DFT results

formula	symmetry	case	theory	remark	isotropic component of the ¹⁷⁷Hf hyperfine tensor [MHz]	¹⁷⁷Hf dipolar HFC A_dip (A∥ = A_iso + 2A_dip) [MHz]
HfO2	Pca21	C on O's site next to Y on Hf's site, charge 0, spin 1/2, on the O site with 4 Hf at a mean 2.18 Å, about C1 symmetry, nucleus: Hf with 6 O at 2.06 to 2.24 Å and 1 C at 2.38 Å, 2.38 Å from the atom with the most spin	PBEsol on HSE06 geometries	the electron may be partly the host's own; the isotropic part lacks core polarization	66.6	6.83